We ran PBEsol on sodium manganese oxide (NaMn4O8) (R-3m, #166) and found that its mass density is 3.895 g/cm^3, its mean nearest-neighbour distance is 1.947 Å, its length of lattice vector a is 5.643 Å, its unit-cell parameter c is 17.19 Å and its average distance from the Na site to its 6 nearest neighbors is 2.473 Å. We ran PBE on CaCdZnS3 (P3m1) and found that its mass density is 3.387 g/cm^3, its mean nearest-neighbour distance is 2.487 Å, its length of lattice vector a is 4.144 Å, its unit-cell parameter c is 10.35 Å and its average distance from the Ca site to its 4 nearest neighbors is 2.670 Å.